crystal; symmetry; case; theory; remark; result
Zn2SnSiO6; R3; +2% equibiaxial strain in (0001); rigid-ion Morse (force field); -; "E(ε) − E(0) 10.39 meV atom⁻¹; average in-plane normal stress (+ tensile, − compressive) 7.922 GPa"
B11 TiCu; -; uniaxial strain ∥ [100]: +1.6%, transverse dimensions constant; EAM (force field); -; "E(ε) − E(0) 1.300 meV atom⁻¹; tension-positive uniaxial stress 1.726 GPa"
beta-silicon nitride; -; +1.5% equibiaxial strain in (0001); PET-OMat-S+D3(BJ) (machine-learned potential); -; "E(ε) − E(0) 7.757 meV atom⁻¹; average in-plane normal stress (+ tensile, − compressive) 7.854 GPa"
SrPdGa3; Cmcm; +3% uniaxial strain along [100]; SevenNet-l3i5 (machine-learned potential); doubtful: it relaxed to a cell whose proportions differ from the given one's by over 8%; "E(ε) − E(0) 1.627 meV atom⁻¹; tension-positive uniaxial stress 0.811 GPa"
NaMgNdHg; F-43m; -1% [001] uniaxial strain; SevenNet-l3i5 (machine-learned potential); not the ground state; "E(ε) − E(0) 0.010 meV atom⁻¹; tension-positive uniaxial stress -0.015 GPa"
BaPbHf2O6; P4/mmm; -2% equibiaxial strain in (001); SevenNet-l3i5 (machine-learned potential); -; "E(ε) − E(0) 13.64 meV atom⁻¹; average in-plane normal stress (+ tensile, − compressive) -7.828 GPa"
Mo6PtAl; Pm-3; uniaxial strain ∥ [001]: +2%, transverse dimensions constant; SevenNet-0 (machine-learned potential); -; "E(ε) − E(0) 8.199 meV atom⁻¹; tension-positive uniaxial stress 8.222 GPa"
SnGe3; P-6m2; -1% biaxial strain in the (0001) plane; GFN1-xTB (tight binding); -; "E(ε) − E(0) 1.862 meV atom⁻¹; average in-plane normal stress (+ tensile, − compressive) -1.076 GPa"
AuCu3Sn4; P2/m; +0.5% equibiaxial strain in (001); MACE-MPA-0 (machine-learned potential); -; "E(ε) − E(0) 0.272 meV atom⁻¹; average in-plane normal stress (+ tensile, − compressive) 0.428 GPa"
rutile (titania); -; +1% biaxial (001) strain at constant perpendicular cell length; revPBE; -; "E(ε) − E(0) 2.539 meV atom⁻¹; average in-plane normal stress (+ tensile, − compressive) 3.643 GPa"
In4Al2N5P; Cm; +1.2% equibiaxial strain in (001); PET-OMAD-S (machine-learned potential); -; "E(ε) − E(0) 3.237 meV atom⁻¹; average in-plane normal stress (+ tensile, − compressive) 2.775 GPa"
Ti4VCN4; R3m; -0.75% equibiaxial strain in (0001); SevenNet-l3i5 (machine-learned potential); -; "E(ε) − E(0) 1.402 meV atom⁻¹; average in-plane normal stress (+ tensile, − compressive) -3.154 GPa"
SnGe7; R3m; +3% biaxial strain in the (0001) plane, other dimensions held; MACE-MPA-0 (machine-learned potential); -; "E(ε) − E(0) 19.93 meV atom⁻¹; average in-plane normal stress (+ tensile, − compressive) 3.885 GPa"
ordered Ge0.75Si0.25O2; Cmmm; +1% equibiaxial strain in (001); PET-OMAD-S (machine-learned potential); -; "E(ε) − E(0) 2.092 meV atom⁻¹; average in-plane normal stress (+ tensile, − compressive) 3.602 GPa"
Mg3CTe; Pm-3m; -2.4% equibiaxial strain in (001); r²SCAN; -; "E(ε) − E(0) 10.03 meV atom⁻¹; average in-plane normal stress (+ tensile, − compressive) -3.991 GPa"
ordered Hf0.25Ti0.75Si; P21/m; -1.5% [100] uniaxial strain; MACE-MPA-0 (machine-learned potential); -; "E(ε) − E(0) 2.807 meV atom⁻¹; tension-positive uniaxial stress -3.894 GPa"
ordered VSe1.5Te0.5; -; ultrathin sheet, -2.4% equibiaxial in-plane strain; MACE-MPA-0 (machine-learned potential); -; "E(ε) − E(0) 10.48 meV atom⁻¹; mean in-plane 2D stress (positive = tensile) -2.229 N/m"
ordered W0.625Mo0.375; P2; [001]–[010] shear strain: +1.12%; SevenNet-0 (machine-learned potential); -; "E(ε) − E(0) 0.128 meV atom⁻¹; tangential stress 0.222 GPa"
Si4GeSn3; Cmm2; +0.8% biaxial strain in the (001) plane; GFN1-xTB (tight binding); -; "E(ε) − E(0) 0.788 meV atom⁻¹; average in-plane normal stress (+ tensile, − compressive) 0.677 GPa"
Cu2CoMnO4; I-4m2; -1% biaxial strain in the (001) plane; MACE-MPA-0 (machine-learned potential); doubtful: it relaxed to a cell whose proportions differ from the given one's by over 8%; "E(ε) − E(0) 1.698 meV atom⁻¹; average in-plane normal stress (+ tensile, − compressive) -2.581 GPa"
HfO2; Pca21; -2.4% biaxial strain in the (001) plane; PET-OMAD-S (machine-learned potential); -; "E(ε) − E(0) 19.64 meV atom⁻¹; average in-plane normal stress (+ tensile, − compressive) -12.44 GPa"
AgCdInSb2; Cmc21; +2% biaxial strain in the (001) plane; PET-MAD-S 1.6 (machine-learned potential); doubtful: it relaxed to a cell whose proportions differ from the given one's by over 8%; "E(ε) − E(0) 4.945 meV atom⁻¹; average in-plane normal stress (+ tensile, − compressive) 1.412 GPa"
ReRu3; P63/mmc; +0.75% equibiaxial strain in (10-10); PET-OMAD-S (machine-learned potential); -; "E(ε) − E(0) 3.024 meV atom⁻¹; average in-plane normal stress (+ tensile, − compressive) 4.643 GPa"
Sr2CaO3; P-3m1; -1.2% biaxial strain in the (0001) plane; revPBE+D3; -; "E(ε) − E(0) 2.781 meV atom⁻¹; average in-plane normal stress (+ tensile, − compressive) -2.345 GPa"